Calculated properties

At the r2SCAN level, Ga2AsSeI (Pmn2_1, orthorhombic) shows an electron effective mass m* of 0.18 m_0. According to r2SCAN, RbAgTe (P213) has an electron effective mass m* of 0.24 m_0. According to r²SCAN+rVV10, SrMg4Sb2Te2 (R-3m, rhombohedral) has an electron effective mass m* of 0.38 m_0. According to r2SCAN, BaCa2H6 (P-62m, hexagonal) has an electron effective mass m* of 0.91 m_0. At the r2SCAN level, B2 thallium(I) chloride shows an electron effective mass m* of 0.26 m_0. When TlCl (Pm-3m) is measured, the electron mass is 0.56 m_e (polaron mass, low temperature, cyclotron resonance). At the r²SCAN+rVV10 level, SrAgP (P6_3/mmc, hexagonal) shows an electron effective mass m* of 0.55 m_0. According to r2SCAN, ZrI2 (Pmn21) has an electron effective mass m* of 1.02 m_0. According to r2SCAN, Sr2BiNbO6 (P2_1/c, monoclinic) has an electron effective mass m* of 0.61 m_0. At the r2SCAN level, Mg5CdTe2O12 (P1, triclinic) shows an electron effective mass m* of 0.40 m_0. According to r2SCAN, MgMn2Bi2 (P-3m1, trigonal) has an electron effective mass m* of 0.41 m_0. According to r2SCAN, hexagonal lanthanum oxysulfide (P-3m1, trigonal) has an electron effective mass m* of 1.15 m_0. At the r2SCAN level, ordered Mg0.6Zn0.4O (I4/mmm, tetragonal) shows an electron effective mass m* of 0.31 m_0. According to r²SCAN+D4, AlSiTe3 (P-31m, trigonal) has an electron effective mass m* of 0.44 m_0. According to r2SCAN, TlInBr2 (Pmma) has an electron effective mass m* of 0.27 m_0. At the r²SCAN+rVV10 level, delta-gallium selenide shows an electron effective mass m* of 0.29 m_0. In the lab, GaSe (phase not stated) shows an electron mass of 1.6 m_e (along c, indirect-gap conduction band minimum). At the r2SCAN level, CsGaSe2 (C2/c, monoclinic) shows an electron effective mass m* of 0.82 m_0.